Task: estimate the DFT-HSE06 result for Zn incorporated on the C sublattice (Zn_C) in 4H-SiC (4H, C(h) site, q = -1, S = 1/2) (remark: rough, as its electronic state depends on the k-points).
Answer: Zn–Si interatomic distance (2 closest Si neighbours) 2.11 Å, force constant k of the Zn–Si stretch (2 nearest Si atoms) 15.4 eV/Å², distance between Zn and its 3rd closest Si neighbor 2.11 Å, Zn–Si stretching force constant for the 3rd nearest Si atom 14.0 eV/Å², Zn–Si distance (4th nearest Si atom) 2.14 Å and Zn–Si stretching force constant for the 4th nearest Si atom 12.4 eV/Å²